Calculated properties

Compound	Case	Theory	Remark	Result
Si in place of one Co atom 4.0 Å below the ferromagnetic Co(0001) surface	-	BEEF-vdW on rescaled rev-vdW-DF2 geometries	the same calculation in rev-vdW-DF2 missed its lab check on pure metals	energy to replace one cobalt atom with silicon, using solid silicon and ferromagnetic solid cobalt as reservoirs -0.84 eV
IrAl(110) slab with one H atom substituted at the Al site 4.4 Å below its Al/Ir-terminated surface	H sits at the side of the vacancy, whose formation is included	RPBE on rescaled rev-vdW-DF2 geometries	the same calculation in rev-vdW-DF2 missed its lab check on pure metals	substitution energy (H taken from gaseous ½ H2, Al returned to solid Al) 2.79 eV
substitutional Pt at the Mo site 5.0 Å below the Si-terminated (112) surface of tetragonal MoSi₂	-	BEEF-vdW on rescaled rev-vdW-DF2 geometries	the same calculation in rev-vdW-DF2 missed its lab check on pure metals	E_f(Pt_Mo) with respect to solid Pt and Mo 1.43 eV
single Si antisite atom on the Nb sublattice, 0.7 Å beneath the Si-terminated (10-12) surface of NbSi₂	-	rev-vdW-DF2	this method missed its lab check on pure metals; metastable, as a structure with a displaced host atom lies lower	E_f(Si_Nb) with respect to solid Si and Nb 2.52 eV; seg. energy (ref. like site at depth 4.1 Å, negative favors this site) -1.45 eV
one sulfur atom replacing silicon 4.2 Å into CsCl-type RuSi from the (110) facet terminated by ruthenium and silicon	-	rev-vdW-DF2	this method missed its lab check on pure metals	E_f(S_Si) referenced to H₂S(g) − H₂(g) and solid Si 1.85 eV
In substituting for one Cu atom at a depth of 1.0 Å in Al-terminated θ-CuAl₂(001)	off-site relaxation of In	rev-vdW-DF2	this method missed its lab check on pure metals	substitution energy E_sub with InH₃ gas minus 3/2 H₂ as the In reservoir and solid Cu as the Cu reservoir -1.36 eV; seg. energy (ref. like site at depth 3.5 Å, negative favors this site) -1.15 eV
substitutional Cu atom in the top layer of Mo(111)	-	BEEF-vdW on rescaled rev-vdW-DF2 geometries	the same calculation in rev-vdW-DF2 missed its lab check on pure metals	E_f(Cu_Mo) with respect to solid Cu and Mo -0.30 eV
O_Si in NiSi(010) (Ni/Si-terminated, site depth 3.3 Å)	unit cell with b < a < c, O leaves the site during geometry optimization	RPBE on rescaled rev-vdW-DF2 geometries	the same calculation in rev-vdW-DF2 missed its lab check on pure metals	E_f(O_Si) referenced to H₂O(g) − H₂(g) and solid Si 3.20 eV; seg. energy (ref. like site at depth 5.0 Å, negative favors this site) -0.11 eV
IrSi(011) slab with one Ru atom substituted at the Ir site 0.8 Å below its Si-terminated surface	unit cell with b < a < c	r2SCAN+rVV10 on rescaled rev-vdW-DF2 geometries	the same calculation in rev-vdW-DF2 missed its lab check on pure metals	E_f(Ru_Ir) with respect to solid Ru and Ir 0.51 eV; seg. energy (ref. like site at depth 3.5 Å, negative favors this site) 0.13 eV
Mo in place of one Rh atom in the top plane of the Rh(100) surface	-	r2SCAN+rVV10 on rescaled rev-vdW-DF2 geometries	the same calculation in rev-vdW-DF2 missed its lab check on pure metals	E_f(Mo_Rh) with respect to solid Mo and Rh -0.26 eV; seg. energy (ref. like site at depth 3.7 Å, negative favors this site) 0.54 eV
Sn_Pd defect 3.9 Å below the Pd(100) surface	-	rev-vdW-DF2	this method missed its lab check on pure metals	substitution energy E_sub (Sn from solid α-Sn, Pd to solid Pd) -2.24 eV
Al in place of one Si atom in the top plane of the Si-terminated MnP-type RhSi(011) surface	unit cell with b < a < c	r2SCAN+rVV10 on rescaled rev-vdW-DF2 geometries	the same calculation in rev-vdW-DF2 missed its lab check on pure metals	E_f(Al_Si) with respect to solid Al and Si 0.06 eV; seg. energy (ref. like site at depth 4.2 Å, negative favors this site) -0.22 eV
NiSi₂(111) slab with one Ru atom substituted at the Ni site 0.7 Å below its Si-terminated surface	-	r2SCAN+rVV10 on rescaled rev-vdW-DF2 geometries	the same calculation in rev-vdW-DF2 missed its lab check on pure metals	energy to replace one nickel atom with ruthenium, using solid ruthenium and ferromagnetic solid nickel as reservoirs -0.15 eV; seg. energy (ref. like site at depth 3.8 Å, negative favors this site) 0.20 eV
Al-terminated RuAl(100) surface with one Al atom at 5.8 Å depth replaced by P	-	BEEF-vdW on rescaled rev-vdW-DF2 geometries	the same calculation in rev-vdW-DF2 missed its lab check on pure metals	substitution energy E_sub with PH₃ gas minus 3/2 H₂ as the P reservoir and solid Al as the Al reservoir -0.19 eV
one titanium atom incorporated in gamma-phase TiAl at the aluminum lattice site 2.7 Å below the (110) surface terminated by aluminum	Miller indices refer to the four-atom cell	RPBE on rescaled rev-vdW-DF2 geometries	the same calculation in rev-vdW-DF2 missed its lab check on pure metals	E_f(Ti_Al) with respect to solid Ti and Al 0.95 eV; seg. energy (ref. like site at depth 5.5 Å, negative favors this site) 0.04 eV
As in place of one Ir atom 4.6 Å below the stepped Ir(211) surface	-	r2SCAN+rVV10 on rescaled rev-vdW-DF2 geometries	the same calculation in rev-vdW-DF2 missed its lab check on pure metals	substitution energy E_sub with AsH₃ gas minus 3/2 H₂ as the As reservoir and solid Ir as the Ir reservoir 1.01 eV